trigonal Ru2Rh3Co3 (space group P3m1, no. 156), (0001) in-plane biaxial strain of +3% by PBEsol → density of states within about 0.2 eV of the Fermi level 1.289 states/eV per atom, spin polarisation near the Fermi level -23.99 %, largest spin moment on one atom 1.863 μB, mean in-plane stress, positive in tension 14.28 GPa
tetragonal WCo3PtNi3 (space group P-4m2, no. 115) by WC → density of states within about 0.2 eV of the Fermi level 1.065 states/eV per atom, spin polarisation near the Fermi level -41.23 %, largest spin moment on one atom 0.924 μB